First-principles data

crystal & space group & case & theory & nearest-neighbour distance d_NN of Ni (neighbour: O), charge +3 [Å] & distance of the Ni atom from the lattice site, charge +3 [Å] & nearest-neighbour distance d_NN of Ni (neighbour: O), charge +1 [Å] & distance of the Ni atom from the lattice site, charge +1 [Å] & nearest-neighbour distance d_NN of Ni (neighbour: O), charge 0 [Å] & distance of the Ni atom from the lattice site, charge 0 [Å] \\
\hline
cubic scandium oxide & Ia-3 & Sc-site Ni, 8a site, CN = 6 (O), d_avg = 2.12 Å & HSE06 hybrid DFT & 1.92 & 0.00 & 1.92 & 0.00 & 1.95 & 0.00 \\